{"compound": "orthorhombic Cu2GaAlO4", "space_group": "Pnnm", "system": "(001)-oriented surface, t_film = 7.3 Å", "method": "HSEsol", "ionization energy [eV]": 5.67}